Simulation summary

ordered Ta2.5Nb0.5Si (space group P-4m2) was studied in PET-MAD-S 1.6 (machine-learned potential) (remark: doubtful: the cell and its end members may not have kept one structure), where its energy of mixing from Nb3Si and Ta3Si in the Pm-3n structure equals 6.504 meV/atom.